DFT results

Calculations on a neutral Pb vacancy in Zr6Pb2O (space group P4/mnc) (36-atom cell) with r2SCAN+rVV10 yield a mean density of states in a window of roughly ±0.4 eV centred on E_F of 0.769 states/eV per atom.